[LDA on r2SCAN+rVV10 geometries] a free-standing (100) film of 6 cation layers cut from non-polar orthorhombic (Pbcn) HfO2, indexed on a 4.9 × 5.7 × 5.2 Å cell, bare (remark: not checked against measurements): surface energy σ (mean of both faces) = 2.12 J/m², ΔE_tot w.r.t. the bulk P21/c phase = 841.7 meV per cation, polymorph energy of the bulk from which the slab was cut, measured from the monoclinic (P21/c) bulk = 184.9 meV per cation, unsigned vacuum potential jump ΔV_vac between opposite faces = 0.00 eV
[r2SCAN+rVV10] free-standing (111) slab of monoclinic (P21/c) ZrO2 with 5 cation layers, surface loading of 1 H2O for every 49 Å² of each face (remark: this method missed its lab check): surface energy σ (mean of both faces, relative to the crystal and free H2O at 0 K) = 1.00 J/m², ΔE_ads per H2O vs. the bare slab (exothermic if negative) = -1.726 eV